{"formula": "chlorine impurity diffusion along the Σ7 [1̄11](321) STGB of FCC iridium", "xc": "PBEsol", "remark": "the same calculation in r2SCAN missed its lab check", "relative energy of substitutional Cl, referenced to the most stable Cl state there [eV]": 0.00, "energy of the Cl–vacancy complex on Ir sites above the most stable Cl configuration there [eV]": 0.24}